Calculated properties

Within G0W0@ωB97X-D3(BJ)//ωB97X-D3(BJ), gaseous TaCl(OEt) (name: chloro(ethoxo)tantalum) (remark: not checked against measurements; a ground state's spin is unsure; spin-contaminated) is found to have a vertical ionization energy from occupied level 13 (counted from the HOMO, degenerate levels as one) of 21.1 eV, a vertical ionization energy from occupied level 14 (counted from the HOMO, degenerate levels as one) of 24.4 eV, a vertical ionization energy from occupied level 15 (counted from the HOMO, degenerate levels as one) of 24.5 eV and a vertical ionization energy from occupied level 16 (counted from the HOMO, degenerate levels as one) of 31.1 eV.